When atomic N adsorbed on fluorinated bixbyite In2O3(111), with 10.1 F per nm² (adsorbate density 0.56 nm^-2) is calculated with r²SCAN+rVV10 (remark: not checked against measurements; the gap nearly closes, so it's sensitive to the cell and method; one of several forms of this termination; a bond of the surface opens), the adsorption energy (negative if bound) is -1.42 eV and the adsorption energy using one-half the total energy of free N₂ as the zero is 3.38 eV. We ran r²SCAN+rVV10//rev-vdW-DF2 on Si3H8 adsorbed on Ru/Si-terminated CsCl-type RuSi(110) precovered with 14.4 Si per nm² (0.97 nm² cell) (remark: the same calculation in rev-vdW-DF2 missed its lab check on clean surfaces) and found that its adsorption energy E_ads (negative = bound) is -0.52 eV. We ran r²SCAN+rVV10//rev-vdW-DF2 on SiH₃CH₃ on Si-terminated tetragonal WSi₂(112) with 12.9 preadsorbed O atoms per nm² (supercell area of 1.24 nm²) (remark: the same calculation in rev-vdW-DF2 missed its lab check on clean surfaces; the surface itself rearranges; may include a further rebuilding of the surface) and found that its adsorption energy E_ads (negative = bound) is -0.64 eV. When atomic I adsorbed on Si-terminated PtSi(011) (axes b < a < c) precovered with 6.3 I per nm² (1.58 nm² cell) is calculated with RPBE//rev-vdW-DF2 (remark: the same calculation in rev-vdW-DF2 missed its lab check on clean surfaces; the surface itself rearranges), the adsorption energy E_ads (negative = bound) is -0.38 eV and the coverage-induced change in adsorption energy from the clean surface (positive if weaker) is 1.94 eV. When adsorbed O₃ on Rh(111) (cyclopentadienyl precoverage 1.9 nm⁻²) (supercell area of 1.57 nm²) is calculated with RPBE//rev-vdW-DF2 (remark: the same calculation in rev-vdW-DF2 missed its lab check on clean surfaces; includes a transfer of charge that depends on the cell, and is probably overstated; an adsorbed state may be short-lived; only a state on top of the layer, and a chemisorbed one may have been missed; it may split as it lands), the adsorption energy E_ads (negative = bound) is -0.55 eV. When AlEt3 adsorbed on hydroxylated wurtzite ZnO(0001), with 5.6 bridging OH per nm² (molecular adsorption, coverage 0.92 nm⁻²) is calculated with r²SCAN+rVV10 (remark: not checked against measurements; the slab has an unscreened polarization field; counts from the monomer, though the vapour can be largely dimers; at best metastable, as a reacted form is lower in r2SCAN+rVV10; a bond of the surface opens), the adsorption energy (negative if bound) is -2.74 eV. When adsorbed SiCl₄ on the silicon-terminated (111) surface of C54-phase TiSi₂ already bearing 8.8 bromine adatoms per square nanometer (supercell area of 1.36 nm²) is calculated with r²SCAN+rVV10//rev-vdW-DF2 (remark: the same calculation in rev-vdW-DF2 missed its lab check on clean surfaces; the surface itself rearranges; the layer has a lower arrangement that the search missed; may include a further rebuilding of the surface; the layer is metastable), the adsorption energy E_ads (negative = bound) is -0.41 eV and the coverage-induced change in adsorption energy from the clean surface (positive if weaker) is -0.02 eV. When CH3OH adsorbed on Ir(211) precovered with 1.6 (Cp) per nm² (1.82 nm² cell) is calculated with optB88-vdW//rev-vdW-DF2 (remark: the same calculation in rev-vdW-DF2 missed its lab check on clean surfaces), the adsorption energy E_ads (negative = bound) is -0.82 eV. We ran r²SCAN+rVV10//rev-vdW-DF2 on an adsorbed Cl atom on Si-terminated tetragonal MoSi₂(112) in the presence of preadsorbed F (14.5 atoms nm⁻²) (supercell area of 1.24 nm²) (remark: the same calculation in rev-vdW-DF2 missed its lab check on clean surfaces; the surface itself rearranges; the layer rearranges into a higher form than its reference, and a lower one may exist; the layer has a lower arrangement that the search missed; may include a further rebuilding of the surface) and found that its adsorption energy E_ads (negative = bound) is -3.25 eV and its coverage-induced change in adsorption energy from the clean surface (positive if weaker) is 0.62 eV. We ran r²SCAN+rVV10 on CpCo(CO)2 adsorbed on bare Ta(110) (molecular adsorption, coverage 0.81 nm⁻²) (remark: this method missed its lab check) and found that its adsorption energy (negative if bound) is -6.80 eV. When NO on Ru(0001) with 1.3 dmpd nm⁻² preadsorbed (1.59 nm² cell, dmpd: 2,4-dimethylpentadienyl) is calculated with r²SCAN+rVV10//rev-vdW-DF2 (remark: the same calculation in rev-vdW-DF2 missed its lab check on clean surfaces), the adsorption energy E_ads (negative = bound) is -3.05 eV. We ran vdW-DF2 on CoCp2 adsorbed on bare Pt(111) (molecular adsorption, coverage 0.94 nm⁻²) (remark: the same calculation in r2SCAN+rVV10 missed its lab check; partly dissociated, with a bond stretched by over 18%) and found that its adsorption energy (negative if bound) is -1.22 eV.